single-layer ZrNCl supported on Td-MoTe₂ / r²SCAN+rVV10 with HSE06 band edges (remark: this method failed a lab check: a barrier's change between two contacts, against spectra) / electron barrier height: 0.286 eV / hole barrier height: 2.596 eV
tetragonal Ni₃P (110)/hexagonal MnSb (101̄1) / r²SCAN+rVV10 / interfacial work of separation: 2.26 J m-2 / shortest nearest-neighbor distance across the interface: 2.27 Å / work function difference (Ni₃P minus MnSb): 1.36 eV